Calculated properties

RbNa2F3 (rubidium sodium fluoride) (No. 71) was studied in CAM-B3LYP, where its volume per atom equals 16 Å^3/atom.